| compound | system | functional | remark | log10 of the net rate per site in s⁻¹, ignoring competing reactions (150 °C) | log10 of the net rate per site in s⁻¹, ignoring competing reactions (250 °C) | log10 of the net rate per site in s⁻¹, ignoring competing reactions (350 °C) |
|---|---|---|---|---|---|---|
| a-HfO₂ with an OH site density of 6.7 sites/nm² | reaction O-H* + Hf(NMe2)4 → O-Hf(NMe2)3* + HNMe2 (Hf(NMe2)4 = tetrakis(dimethylamido)hafnium) at a full inhibitor layer of pinacolborane (bound by HBpin + H* → BC6H12O2* + H2; 3.3 per nm²), 1.19 nm² surface unit cell, gas-phase pressure of 10 Pa | transition-state theory on rev-vdW-DF2//r²SCAN+rVV10 | not checked against measurements; from a constrained structure, not a true saddle; one patch of a glass that a learned potential made; the final products' energy is unknown; with estimated vibrations | -80.9 | -66.5 | -56.6 |
| a-SiO₂ with an OH site density of 4.1 sites/nm² | reaction O-H* + Mo(MeCp)(CO)2(NO) → O-Mo(CO)2(NO)* + MeCpH (Mo(MeCp)(CO)2(NO) = dicarbonyl(methylcyclopentadienyl)(nitrosyl)molybdenum) at a full inhibitor layer of (dimethylamino)trimethylsilane (bound by SiMe3(NMe2) + H* → SiC3H9* + C2H7N; 2.8 per nm²), 1.45 nm² surface unit cell, gas-phase pressure of 10 Pa | transition-state theory on r²SCAN+rVV10 | not checked against measurements; a higher saddle may lie on the way; a structure isn't fully relaxed; from a constrained structure, not a true saddle; one patch of a glass that a learned potential made; the slab has a lower form; with estimated vibrations | -37.7 | -30.7 | -26.0 |